{"compound": "Ir2PtAl4", "space_group": "R-3m", "method": "PET-OMAD-S (machine-learned potential)", "G_Hill [GPa]": 83.94, "aggregate Young's modulus Y (VRH) [GPa]": 217.7, "single-crystal elastic constant C11 [GPa]": 309.8, "single-crystal elastic constant C12 [GPa]": 124.9, "single-crystal elastic constant C13 [GPa]": 116.2, "single-crystal elastic constant C33 [GPa]": 274.1}
{"compound": "MoAlB4", "space_group": "Immm", "method": "PET-OMat-S (machine-learned potential)", "G_Hill [GPa]": 162.5, "aggregate Young's modulus Y (VRH) [GPa]": 397.2, "ν_H": 0.222, "polycrystalline longitudinal sound velocity [km s⁻¹]": 9.241, "S-wave velocity of the polycrystalline material [km s⁻¹]": 5.522, "Debye temperature (elastic) [K]": 887.0}
{"compound": "YRu2Sb2", "space_group": "I4/mmm", "method": "PET-OMat-S (machine-learned potential)", "G_Hill [GPa]": 30.39, "aggregate Young's modulus Y (VRH) [GPa]": 83.71, "single-crystal elastic constant C11 [GPa]": 152.9, "single-crystal elastic constant C12 [GPa]": 116.2, "single-crystal elastic constant C13 [GPa]": 75.53, "single-crystal elastic constant C33 [GPa]": 183.4}
{"compound": "Rb3BiF6", "space_group": "R3", "method": "vdW-DF-cx", "G_Hill [GPa]": 9.96, "aggregate Young's modulus Y (VRH) [GPa]": 26.94, "single-crystal elastic constant C11 [GPa]": 58.12, "single-crystal elastic constant C12 [GPa]": 35.20, "single-crystal elastic constant C13 [GPa]": 21.35, "single-crystal elastic constant C33 [GPa]": 29.59}
{"compound": "HfWC", "space_group": "P31m", "method": "PET-OMAD-S (machine-learned potential)", "G_Hill [GPa]": 131.1, "aggregate Young's modulus Y (VRH) [GPa]": 333.3, "single-crystal elastic constant C11 [GPa]": 406.1, "single-crystal elastic constant C12 [GPa]": 144.2, "single-crystal elastic constant C13 [GPa]": 168.5, "single-crystal elastic constant C33 [GPa]": 412.6}
{"compound": "strontium hexafluorozirconate", "space_group": "Fm-3m", "method": "SG4", "G_Hill [GPa]": 18.77, "aggregate Young's modulus Y (VRH) [GPa]": 49.97, "ν_H": 0.331}
{"compound": "Mg2HgZnS4", "space_group": "P-4m2", "method": "PET-MAD-S 1.6 (machine-learned potential)", "G_Hill [GPa]": 21.40, "aggregate Young's modulus Y (VRH) [GPa]": 57.49, "single-crystal elastic constant C11 [GPa]": 96.25, "single-crystal elastic constant C12 [GPa]": 33.67, "single-crystal elastic constant C13 [GPa]": 53.21, "single-crystal elastic constant C33 [GPa]": 78.07}
{"compound": "YCu3Al2", "space_group": "P6/mmm", "method": "PET-OMat-S (machine-learned potential)", "G_Hill [GPa]": 57.62, "aggregate Young's modulus Y (VRH) [GPa]": 144.1, "single-crystal elastic constant C11 [GPa]": 158.2, "single-crystal elastic constant C12 [GPa]": 63.27, "single-crystal elastic constant C13 [GPa]": 56.88, "single-crystal elastic constant C33 [GPa]": 200.4}
{"compound": "Pd3Sn4", "space_group": "C2/m", "method": "MACE-MPA-0 (machine-learned potential)", "G_Hill [GPa]": 27.61, "aggregate Young's modulus Y (VRH) [GPa]": 74.71, "ν_H": 0.353, "polycrystalline longitudinal sound velocity [km s⁻¹]": 3.699, "S-wave velocity of the polycrystalline material [km s⁻¹]": 1.763, "Debye temperature (elastic) [K]": 213.3}
{"compound": "magnesium hexafluorosilicate", "space_group": "Fm-3m", "method": "DFT-LDA", "G_Hill [GPa]": 52.36, "aggregate Young's modulus Y (VRH) [GPa]": 133.6, "single-crystal elastic constant C11 [GPa]": 246.7, "single-crystal elastic constant C12 [GPa]": 25.77, "single-crystal elastic constant C44 [GPa]": 30.12}
{"compound": "NaAgCdSiO4", "space_group": "I-4", "method": "SevenNet-l3i5 (machine-learned potential)", "G_Hill [GPa]": 23.22, "aggregate Young's modulus Y (VRH) [GPa]": 63.80, "single-crystal elastic constant C11 [GPa]": 111.1, "single-crystal elastic constant C12 [GPa]": 84.34, "single-crystal elastic constant C13 [GPa]": 64.90, "single-crystal elastic constant C33 [GPa]": 111.6}
{"compound": "Ti2TaAu", "space_group": "Ama2", "method": "PET-OMAD-S (machine-learned potential)", "G_Hill [GPa]": 81.39, "aggregate Young's modulus Y (VRH) [GPa]": 207.9, "ν_H": 0.278, "polycrystalline longitudinal sound velocity [km s⁻¹]": 4.699, "S-wave velocity of the polycrystalline material [km s⁻¹]": 2.608, "Debye temperature (elastic) [K]": 340.2}
{"compound": "PdCo3GeSi3", "space_group": "R3", "method": "PET-OMat-S (machine-learned potential)", "G_Hill [GPa]": 71.70, "aggregate Young's modulus Y (VRH) [GPa]": 190.1, "single-crystal elastic constant C11 [GPa]": 276.5, "single-crystal elastic constant C12 [GPa]": 132.9, "single-crystal elastic constant C13 [GPa]": 129.0, "single-crystal elastic constant C33 [GPa]": 297.4}
{"compound": "In2Ga4AlP7", "space_group": "Imm2", "method": "PET-MAD-S 1.6 (machine-learned potential)", "G_Hill [GPa]": 43.25, "aggregate Young's modulus Y (VRH) [GPa]": 108.7, "ν_H": 0.256, "H_V (empirical estimate) [GPa]": 6.531, "polycrystalline longitudinal sound velocity [km s⁻¹]": 5.673, "S-wave velocity of the polycrystalline material [km s⁻¹]": 3.247}
{"compound": "Rh2ZnSi", "space_group": "P4/mmm", "method": "MACE-MPA-0 (machine-learned potential)", "G_Hill [GPa]": 69.70, "aggregate Young's modulus Y (VRH) [GPa]": 186.4, "single-crystal elastic constant C11 [GPa]": 324.6, "single-crystal elastic constant C12 [GPa]": 151.4, "single-crystal elastic constant C13 [GPa]": 155.9, "single-crystal elastic constant C33 [GPa]": 198.0}
{"compound": "RaCaSe2", "space_group": "R-3m", "method": "DFT (PBEsol)", "G_Hill [GPa]": 24.51, "aggregate Young's modulus Y (VRH) [GPa]": 61.80, "single-crystal elastic constant C11 [GPa]": 70.09, "single-crystal elastic constant C12 [GPa]": 24.68, "single-crystal elastic constant C13 [GPa]": 31.53}